First-principles data

DFT (LDA) predicts that tetragonal Ca5Nb35C39 [P4/m, tetragonal] has a magnetization M of 0.00 μB per atom.